Relaxed structures from a DFT study of interstitial Mg at the threading mixed (a+c) dislocation in AlN (P63mc)

They can include metastable forms and reference structures, such as a clean host or a free molecule. Learned potentials proposed many of the starting structures, and made any amorphous part.

The defect in the dipole's cell (Al336MgN336), relaxed in r2SCAN:
673
Lattice="18.421 -18.8895 1.8583 18.7425 18.8895 -2.6399 0 0 9.9566" pbc="T T T"
N 22.901 11.655 -1.531
Al 27.481 7.235 -1.408
N 16.73 11.735 -1.436
N 19.844 11.696 -1.399
Al 25.936 9.854 -1.265
Al 13.506 9.922 -1.152
N 18.531 14.419 -1.178
N 21.59 14.375 -1.248
N 15.443 14.475 -1.181
Al 26.064 4.575 -1.053
Al 24.431 7.207 -1.081
Al 15.111 7.198 -0.999
Al 22.876 9.871 -0.99
Al 24.467 12.52 -1.006
Al 23.029 4.52 -0.852
Al 18.258 7.214 -0.88
Al 21.364 7.202 -0.909
Al 16.663 9.916 -0.92
Al 19.791 9.894 -0.874
Al 15.183 12.646 -0.856
N 20.419 17.102 -0.929
N 17.343 17.159 -0.883
Al 27.894 2.017 -0.782
Al 16.829 4.515 -0.803
Al 19.951 4.52 -0.777
Al 21.418 12.57 -0.796
Al 24.836 1.849 -0.699
Al 18.32 12.601 -0.748
Al 29.605 -0.53 -0.556
Al 34.531 1.03 -0.582
Al 31.411 1.243 -0.634
Al 18.669 1.821 -0.592
Al 21.755 1.821 -0.623
Al 26.656 -0.816 -0.453
Al 17.03 15.338 -0.486
Al 20.112 15.289 -0.525
N 31.872 4.687 -0.29
Al 18.932 18.017 -0.219
Al 9.444 0.452 -0.067
Al 33.411 3.716 -0.071
N 7.093 4.407 -0.014
Al 28.662 -3.475 0.102
Al 6.562 0.779 0.068
Al 3.512 0.871 0.087
Al 13.173 -3.684 0.233
N 28.969 4.648 0.327
N 8.824 7.078 0.287
N 30.544 -4.287 0.444
Al 5.431 3.535 0.397
N 10.382 9.865 0.418
N 10.372 4.262 0.474
N 27.431 7.251 0.471
Al 30.387 -6.228 0.629
N 8.724 -4.671 0.64
Al 8.62 3.427 0.603
N 11.96 7.103 0.644
N 25.894 9.882 0.62
Al 11.763 -6.376 0.71
Al 30.544 3.901 0.737
Al 7.184 6.196 0.694
N 7.175 -7.279 0.799
N 26.048 4.557 0.828
N 24.409 7.211 0.805
N 13.525 9.913 0.763
Al 29.009 6.405 0.89
N 15.126 7.186 0.913
N 22.849 9.889 0.901
N 24.414 12.561 0.881
Al 10.252 -9.024 0.979
Al 10.276 -3.876 1.005
N 32.691 -1.557 1.034
N 13.673 4.408 0.958
N 23.035 4.51 1.04
Al 10.355 6.113 1.034
N 18.265 7.212 1.023
N 21.36 7.203 0.986
Al 27.467 9.006 1.044
N 16.665 9.928 0.988
N 19.779 9.907 1.025
N 15.153 12.658 1.048
N 27.935 1.948 1.102
N 16.848 4.495 1.105
N 19.965 4.509 1.123
N 21.377 12.599 1.1
Al 8.745 -6.418 1.21
N 5.837 -4.579 1.183
Al 32.319 -3.407 1.19
N 24.851 1.829 1.198
Al 11.927 8.955 1.182
N 18.29 12.622 1.154
N 29.562 -0.571 1.325
N 34.519 1.047 1.319
N 31.428 1.357 1.262
N 12.497 1.611 1.325
N 15.597 1.764 1.306
N 18.689 1.804 1.31
N 21.773 1.806 1.277
Al 25.977 6.344 1.306
N 26.625 -0.827 1.435
Al 27.618 3.741 1.384
Al 13.553 6.253 1.413
Al 24.407 8.984 1.376
Al 13.529 11.741 1.371
N 20.04 15.326 1.371
N 16.933 15.364 1.405
N 7.803 -1.972 1.508
N 20.498 -0.903 1.506
N 23.571 -0.895 1.473
Al 12.153 3.439 1.535
Al 22.923 6.307 1.541
Al 15.081 9.011 1.467
N 4.745 -1.836 1.628
N 11.317 -1.333 1.632
N 14.342 -0.994 1.629
N 17.421 -0.915 1.554
Al 24.605 3.636 1.625
Al 16.712 6.313 1.598
Al 19.834 6.314 1.635
Al 18.221 9.015 1.598
Al 21.331 8.99 1.564
Al 16.694 11.731 1.647
Al 22.914 11.651 1.558
N 22.325 -14.389 1.719
N 19.212 -14.332 1.743
Al 7.395 -3.752 1.742
N 19.215 -3.611 1.732
N 22.294 -3.614 1.689
N 25.385 -3.593 1.695
Al 34.299 -0.784 1.7
Al 15.314 3.583 1.711
Al 21.539 3.614 1.739
Al 19.833 11.688 1.681
N 18.873 18.057 1.677
Al 31.32 -0.536 1.809
N 9.414 0.484 1.795
Al 26.452 1.003 1.836
Al 18.442 3.615 1.767
N 33.383 3.783 1.798
Al 21.561 14.357 1.835
Al 15.246 14.48 1.793
N 16.153 -14.265 1.905
N 20.926 -11.688 1.871
N 24.07 -11.745 1.922
N 19.418 -8.994 1.95
N 22.533 -9.026 1.915
N 17.828 -6.308 1.949
N 20.918 -6.318 1.852
N 24.036 -6.329 1.871
N 16.158 -3.633 1.853
Al 23.353 0.922 1.907
Al 29.576 1.362 1.897
Al 18.467 14.397 1.886
Al 18.864 -17.964 1.987
N 17.83 -11.644 1.977
N 25.673 -9.049 2.025
N 27.181 -6.308 2.012
Al 4.416 -3.644 2.007
N 28.496 -3.472 1.988
N 6.568 0.818 1.957
Al 14.12 0.835 2.004
N 3.524 0.898 1.986
Al 17.185 0.9 1.979
Al 20.265 0.91 1.954
N 16.334 -8.98 2.129
N 13.145 -3.759 2.099
Al 22.068 -1.798 2.145
Al 25.151 -1.763 2.125
Al 28.227 -1.6 2.12
Al 33.04 1.999 2.06
Al 20.381 17.078 2.143
Al 20.735 -15.293 2.231
N 14.769 -6.342 2.181
Al 18.995 -1.801 2.188
Al 11.173 0.521 2.178
Al 17.298 17.132 2.185
Al 17.67 -15.243 2.322
N 14.764 -11.605 2.253
Al 20.776 -4.508 2.348
Al 23.862 -4.503 2.34
Al 15.933 -1.824 2.273
Al 9.488 -1.488 2.34
Al 6.356 -1.018 2.295
N 5.452 3.569 2.304
Al 22.465 -12.621 2.425
N 13.261 -8.974 2.45
Al 17.719 -4.507 2.439
Al 26.944 -4.467 2.404
Al 12.894 -1.97 2.394
Al 3.263 -0.922 2.367
Al 19.369 -12.578 2.459
Al 20.969 -9.906 2.503
Al 24.085 -9.942 2.537
Al 19.387 -7.202 2.511
Al 22.48 -7.219 2.466
N 30.379 -6.296 2.491
N 8.638 3.437 2.496
N 30.413 3.716 2.501
Al 17.891 -9.88 2.618
Al 25.607 -7.221 2.552
N 11.711 -6.344 2.589
Al 14.708 -4.554 2.648
N 7.209 6.212 2.603
Al 16.313 -12.533 2.652
N 11.72 -11.598 2.672
Al 27.222 -9.977 2.724
Al 16.334 -7.204 2.687
Al 8.197 1.594 2.658
Al 5.118 1.741 2.672
Al 2.039 1.803 2.688
Al 28.743 -7.196 2.826
Al 30.294 -4.37 2.803
N 10.146 -3.659 2.776
Al 31.959 4.606 2.822
N 28.953 6.362 2.77
Al 14.834 -9.854 2.882
N 10.2 -8.997 2.86
N 27.42 8.979 2.927
Al 13.293 -12.476 3.048
Al 13.29 -7.211 3.011
N 10.409 6.115 2.957
N 8.688 -6.362 3.088
Al 11.702 -4.557 3.106
N 32.13 -3.47 3.078
Al 7.094 4.367 3.051
N 11.957 8.948 3.102
N 27.52 3.672 3.249
N 25.924 6.313 3.192
Al 11.783 -9.855 3.269
N 13.58 6.241 3.324
N 24.369 8.967 3.265
N 13.525 11.781 3.278
N 12.136 3.448 3.428
Al 29.088 4.617 3.447
N 22.882 6.285 3.436
Al 8.789 7.065 3.353
N 15.092 9.02 3.377
N 22.898 11.656 3.447
Al 10.261 -7.251 3.455
N 24.54 3.6 3.516
N 16.707 6.303 3.503
N 19.809 6.3 3.535
N 18.214 9.022 3.502
N 21.311 8.985 3.46
Al 10.33 9.85 3.505
N 7.289 -3.664 3.607
N 34.229 -0.77 3.582
N 15.293 3.563 3.618
N 21.491 3.585 3.638
Al 10.408 4.287 3.558
Al 27.482 7.234 3.57
N 19.835 11.701 3.581
N 16.696 11.769 3.559
N 31.285 -0.567 3.683
N 26.396 0.973 3.739
N 18.409 3.592 3.671
Al 11.939 7.114 3.705
Al 25.935 9.853 3.713
N 21.585 14.376 3.727
N 15.351 14.579 3.742
Al 8.841 -4.628 3.76
N 23.301 0.888 3.808
N 29.522 1.303 3.784
Al 13.489 9.932 3.819
N 18.519 14.425 3.785
N 18.87 -17.942 3.888
Al 7.22 -7.26 3.898
N 4.339 -3.596 3.897
N 14.093 0.8 3.899
N 17.148 0.867 3.878
N 20.22 0.877 3.855
N 33.019 2.04 3.939
Al 26.061 4.58 3.924
Al 24.43 7.209 3.897
N 22.019 -1.83 4.046
N 25.1 -1.794 4.032
N 28.159 -1.612 3.994
Al 13.648 4.452 4.019
Al 15.107 7.203 3.978
Al 22.874 9.872 3.987
Al 24.466 12.52 3.972
N 20.417 17.106 4.044
N 20.748 -15.269 4.133
N 18.948 -1.835 4.087
Al 32.624 -1.697 4.082
N 11.152 0.552 4.052
Al 23.025 4.525 4.125
Al 18.253 7.22 4.097
Al 21.362 7.205 4.069
Al 16.648 9.934 4.054
Al 19.786 9.898 4.103
Al 15.136 12.721 4.104
N 17.346 17.184 4.09
N 17.669 -15.22 4.215
N 20.727 -4.535 4.246
N 23.797 -4.531 4.245
N 15.889 -1.864 4.169
N 9.429 -1.38 4.24
N 6.295 -0.961 4.197
Al 27.881 2.025 4.185
Al 16.827 4.518 4.175
Al 19.948 4.523 4.201
Al 18.312 12.611 4.229
Al 21.415 12.572 4.181
N 22.475 -12.601 4.327
Al 5.844 -4.599 4.282
N 17.669 -4.538 4.332
N 26.807 -4.514 4.28
N 12.873 -2.026 4.272
N 3.202 -0.875 4.265
Al 31.396 1.224 4.328
Al 24.819 1.864 4.277
N 19.364 -12.562 4.354
N 20.959 -9.902 4.402
N 24.09 -9.941 4.444
N 19.355 -7.215 4.406
N 22.458 -7.233 4.368
Al 29.547 -0.505 4.443
Al 34.489 0.984 4.377
Al 12.497 1.678 4.396
Al 15.58 1.795 4.381
Al 18.665 1.823 4.387
Al 21.746 1.825 4.355
Al 20.114 15.292 4.446
N 16.294 -12.513 4.538
N 17.866 -9.876 4.509
N 25.595 -7.241 4.463
N 14.643 -4.591 4.532
Al 26.574 -0.761 4.533
N 8.145 1.661 4.548
Al 17.043 15.36 4.458
Al 17.385 -17.03 4.614
N 27.237 -9.996 4.641
N 16.287 -7.22 4.576
N 29.791 -4.526 4.602
Al 28.235 -3.422 4.633
Al 7.746 -2.045 4.608
Al 17.402 -0.891 4.633
Al 20.47 -0.884 4.585
Al 23.535 -0.87 4.553
N 1.992 1.846 4.586
N 5.076 1.791 4.571
N 28.711 -7.254 4.727
Al 4.708 -1.866 4.706
Al 11.287 -1.213 4.728
Al 14.328 -0.951 4.706
N 31.871 4.673 4.687
Al 19.245 -14.37 4.827
Al 22.343 -14.42 4.795
N 14.792 -9.864 4.768
Al 19.193 -3.595 4.814
Al 22.248 -3.597 4.772
Al 25.29 -3.565 4.803
Al 18.943 18.025 4.76
N 13.246 -12.501 4.924
N 13.231 -7.24 4.894
Al 20.903 -6.308 4.929
Al 24 -6.314 4.94
Al 16.154 -3.608 4.941
Al 9.441 0.453 4.912
Al 33.409 3.698 4.905
Al 16.209 -14.31 4.996
Al 24.062 -11.758 4.992
Al 20.938 -11.703 4.951
Al 19.427 -8.993 5.032
Al 22.524 -9.026 4.99
Al 17.831 -6.297 5.034
N 11.615 -4.638 4.973
Al 6.558 0.779 5.046
N 7.094 4.411 4.966
Al 17.863 -11.661 5.065
N 11.735 -9.881 5.15
Al 25.647 -9.048 5.094
Al 27.112 -6.264 5.081
Al 3.502 0.87 5.065
Al 16.36 -8.98 5.219
Al 13.171 -3.683 5.212
Al 14.818 -11.631 5.348
N 10.202 -7.284 5.333
Al 14.789 -6.324 5.276
Al 30.239 -6.288 5.349
N 28.985 4.636 5.309
N 8.828 7.093 5.271
Al 5.429 3.537 5.376
N 27.436 7.247 5.449
N 10.391 9.912 5.42
Al 13.305 -8.988 5.545
N 10.373 4.266 5.454
N 8.722 -4.671 5.619
Al 8.619 3.431 5.583
N 11.96 7.113 5.623
N 25.897 9.879 5.598
Al 11.762 -6.377 5.689
Al 30.556 3.862 5.72
Al 7.188 6.203 5.675
N 13.522 9.935 5.736
Al 11.782 -11.628 5.771
N 7.173 -7.279 5.778
N 26.049 4.558 5.805
N 24.41 7.21 5.784
N 13.672 4.412 5.936
Al 29.015 6.396 5.866
N 15.123 7.192 5.89
N 22.851 9.887 5.879
N 24.418 12.559 5.859
Al 10.252 -9.025 5.958
Al 10.275 -3.877 5.983
N 32.728 -1.475 5.997
N 23.034 4.511 6.018
Al 10.357 6.12 6.013
N 18.264 7.213 6
N 21.36 7.202 5.964
Al 27.47 9.003 6.022
N 16.662 9.933 5.961
N 19.78 9.904 6.002
N 15.161 12.727 6.026
N 27.932 1.952 6.073
N 16.847 4.497 6.082
N 19.964 4.509 6.101
N 18.304 12.626 6.134
N 21.385 12.597 6.078
Al 8.745 -6.419 6.188
N 5.835 -4.579 6.161
N 31.415 1.406 6.222
N 24.847 1.836 6.177
Al 11.927 8.968 6.16
Al 30.058 -3.864 6.265
N 29.56 -0.534 6.318
N 34.52 1.085 6.28
N 12.497 1.613 6.303
N 15.597 1.765 6.284
N 18.687 1.804 6.288
N 21.771 1.807 6.256
Al 25.979 6.344 6.284
Al 13.53 11.751 6.316
N 20.098 15.331 6.344
N 26.599 -0.791 6.424
Al 27.62 3.743 6.357
Al 13.552 6.257 6.392
Al 15.081 9.016 6.445
Al 24.409 8.982 6.355
N 17.107 15.392 6.361
N 17.333 -16.993 6.507
Al 32.513 -3.219 6.55
N 7.802 -1.971 6.486
N 17.42 -0.916 6.533
N 20.495 -0.903 6.485
N 23.562 -0.892 6.452
Al 12.154 3.44 6.514
Al 22.923 6.307 6.52
Al 21.333 8.988 6.543
Al 22.919 11.648 6.536
N 28.325 -3.343 6.557
N 4.744 -1.835 6.605
N 11.316 -1.333 6.61
N 14.341 -0.994 6.607
Al 24.604 3.641 6.606
Al 16.711 6.314 6.576
Al 19.834 6.314 6.613
Al 18.221 9.015 6.574
Al 16.703 11.729 6.612
N 22.322 -14.389 6.698
N 19.206 -14.339 6.721
Al 7.394 -3.752 6.719
N 19.213 -3.612 6.712
N 22.29 -3.614 6.675
N 25.377 -3.581 6.711
Al 34.334 -0.729 6.678
Al 15.314 3.584 6.69
Al 18.442 3.616 6.746
Al 21.538 3.615 6.718
Al 19.842 11.681 6.659
N 18.919 18.072 6.657
N 20.917 -6.319 6.831
N 24.034 -6.324 6.847
N 16.157 -3.633 6.833
Al 31.33 -0.499 6.774
N 9.414 0.486 6.774
Al 26.45 1.025 6.829
N 33.381 3.795 6.778
Al 21.594 14.353 6.815
N 16.147 -14.274 6.881
N 20.925 -11.689 6.85
N 24.072 -11.74 6.902
N 19.418 -8.995 6.929
N 22.534 -9.025 6.894
N 17.827 -6.31 6.928
N 6.568 0.82 6.935
Al 20.265 0.91 6.934
Al 23.352 0.925 6.886
Al 29.575 1.387 6.888
Al 18.564 14.394 6.875
Al 15.563 14.5 6.894
Al 18.846 -17.974 6.963
N 17.828 -11.648 6.956
N 25.68 -9.032 7.005
N 27.184 -6.242 6.997
Al 4.416 -3.644 6.982
Al 14.12 0.835 6.983
N 3.524 0.9 6.963
Al 17.185 0.9 6.958
Al 33.04 2.015 7.046
N 16.334 -8.982 7.107
N 13.146 -3.759 7.077
Al 22.067 -1.797 7.128
Al 25.146 -1.749 7.114
Al 28.212 -1.577 7.062
Al 20.411 17.079 7.125
Al 20.731 -15.296 7.209
N 14.763 -11.61 7.232
N 14.769 -6.343 7.159
Al 18.994 -1.801 7.168
Al 11.173 0.522 7.156
Al 17.362 17.15 7.169
Al 17.661 -15.256 7.295
N 30.374 -6.11 7.331
Al 20.777 -4.509 7.329
Al 23.87 -4.502 7.329
Al 15.933 -1.824 7.252
Al 9.489 -1.488 7.318
Al 6.357 -1.017 7.272
Al 3.266 -0.92 7.343
N 5.454 3.573 7.282
Al 19.367 -12.582 7.436
Al 22.467 -12.619 7.403
N 13.261 -8.976 7.428
Al 22.484 -7.217 7.443
Al 17.719 -4.508 7.419
Al 27.027 -4.391 7.402
Al 12.893 -1.97 7.372
Al 20.97 -9.906 7.481
Al 24.091 -9.933 7.515
Al 19.388 -7.203 7.489
Al 25.624 -7.194 7.524
N 8.639 3.44 7.475
N 30.41 3.715 7.493
Al 16.312 -12.539 7.63
N 11.723 -11.602 7.649
Al 17.89 -9.882 7.596
N 11.712 -6.345 7.567
Al 14.708 -4.554 7.627
Al 8.197 1.595 7.636
N 7.216 6.222 7.583
Al 27.23 -9.951 7.711
Al 16.333 -7.206 7.666
Al 5.119 1.744 7.65
Al 2.042 1.807 7.665
N 28.952 6.363 7.747
N 10.202 -9 7.838
Al 28.795 -7.095 7.784
N 10.148 -3.66 7.753
Al 31.954 4.615 7.802
Al 14.833 -9.858 7.86
N 10.414 6.121 7.934
N 27.421 8.979 7.905
Al 13.292 -12.488 8.024
Al 13.291 -7.213 7.989
Al 7.096 4.373 8.029
N 8.69 -6.364 8.066
Al 11.703 -4.558 8.083
N 11.975 8.953 8.075
Al 11.784 -9.859 8.247
N 27.521 3.662 8.226
N 25.926 6.309 8.171
N 24.371 8.965 8.243
N 13.572 11.774 8.249
N 13.582 6.241 8.302
Al 8.798 7.079 8.329
Al 10.262 -7.253 8.433
N 32.673 -3.223 8.381
N 12.136 3.449 8.406
Al 29.081 4.62 8.423
N 22.885 6.282 8.414
N 15.104 9.012 8.354
N 21.315 8.983 8.438
Mg 31.121 -4.449 8.509
N 24.546 3.592 8.498
Al 10.408 4.29 8.535
N 16.71 6.3 8.481
N 19.813 6.296 8.513
N 18.225 9.011 8.478
Al 10.372 9.894 8.465
N 7.297 -3.665 8.583
N 34.341 -0.677 8.568
N 31.354 -0.528 8.644
N 15.295 3.563 8.596
N 18.411 3.59 8.649
N 21.495 3.582 8.617
Al 8.846 -4.629 8.737
N 26.425 0.949 8.732
Al 11.942 7.118 8.684
N 20.227 0.875 8.834
N 23.314 0.882 8.788
N 29.536 1.297 8.776
N 18.869 -17.935 8.865
Al 7.224 -7.263 8.875
N 4.36 -3.596 8.873
N 14.095 0.8 8.878
N 17.152 0.866 8.857
N 33.035 2.06 8.931
N 22.044 -1.831 9.028
N 25.147 -1.797 9.014
N 28.277 -1.73 8.985
N 11.155 0.551 9.03
Al 13.649 4.452 8.998
N 20.749 -15.265 9.111
N 15.894 -1.864 9.147
N 18.959 -1.835 9.066
Al 32.777 -1.537 9.114
N 17.67 -15.21 9.189
N 20.758 -4.532 9.227
N 23.887 -4.526 9.231
N 9.433 -1.381 9.218
N 6.304 -0.961 9.174
N 3.222 -0.872 9.243
N 19.367 -12.557 9.332
N 22.479 -12.595 9.305
N 22.479 -7.223 9.348
Al 5.857 -4.602 9.259
N 17.68 -4.536 9.311
N 27.136 -4.441 9.347
N 12.875 -2.026 9.25
N 20.965 -9.896 9.38
N 24.103 -9.928 9.422
N 19.364 -7.211 9.384
N 25.644 -7.21 9.438
Al 12.499 1.679 9.374
Al 15.582 1.794 9.359
N 16.295 -12.509 9.516
N 17.869 -9.873 9.487
N 14.647 -4.59 9.51
Al 23.568 -0.876 9.533
N 8.149 1.661 9.526
N 5.082 1.791 9.548
Al 17.389 -17.015 9.59
N 27.262 -9.962 9.623
N 16.29 -7.218 9.554
Al 7.752 -2.047 9.587
Al 17.408 -0.893 9.611
Al 20.485 -0.887 9.563
N 2.005 1.851 9.564
N 14.793 -9.861 9.746
N 28.853 -7.135 9.715
Al 22.296 -3.599 9.746
Al 4.722 -1.867 9.684
Al 11.29 -1.213 9.707
Al 14.331 -0.952 9.684
Al 19.247 -14.366 9.804
Al 22.344 -14.416 9.773
Al 19.209 -3.595 9.791
Al 25.426 -3.563 9.759
N 13.245 -12.497 9.902
Al 20.94 -11.699 9.929
N 13.232 -7.239 9.872
Al 20.915 -6.306 9.908
Al 24.03 -6.31 9.922
Al 16.16 -3.608 9.918
Al 16.209 -14.304 9.975
Al 24.066 -11.751 9.97
Al 17.864 -11.658 10.042
Al 19.43 -8.991 10.01
Al 22.531 -9.02 9.968
Al 17.836 -6.296 10.012
N 11.617 -4.637 9.95
N 11.735 -9.879 10.128
Al 25.661 -9.032 10.072
Al 27.189 -6.264 10.064
Al 16.362 -8.979 10.196
Al 14.818 -11.628 10.325
N 10.203 -7.283 10.311
Al 14.791 -6.323 10.254
Al 13.305 -8.987 10.523
Al 11.78 -11.626 10.749
N 17.361 -16.967 11.489
